caesium nickel bromide (CsNiBr$_3$) [P6$_3$/mmc, No. 194], (11$\bar{2}$0) slab, outermost layer Br, subsurface CsNiBr; r²SCAN+U+rVV10; position of filled surface states above the valence band edge 0.45 eV; mean of the two principal surface stresses (tension positive) -0.1 N/m
TiO2, N migration by the interstitial mechanism, anatase, charge +3; RPA+ on r²SCAN's orbitals (remark: this method missed its lab check); three-dimensional diffusion barrier 1.67 eV